Calculated properties

1. molybdenum disilicide (MoSi₂) [P6₂22], C40 phase, under uniaxial tensile stress along [101̄0]: r²SCAN (remark: not checked against measurements; treated as a metal, though r2SCAN gives it a small gap) engineering tensile strain at peak stress 13.9 %
2. amorphous multicomponent oxide with In, Ga and Zn cations in a mole ratio of 2:3:1, O atom (bonded to 1 In and 2 Ga; 2.73 Å from the defect) at an O vacancy (charge 0; the missing O was bonded to 3 In and 1 Ga; nearest metals In at 1.7 Å, In at 2.3 Å, Ga at 2.5 Å, Ga at 2.8 Å and In at 2.8 Å): HSE06 on r²SCAN geometries (remark: such values missed their lab check; a learned potential made the glass) ¹⁷O quadrupolar coupling constant C_Q 5.52 MHz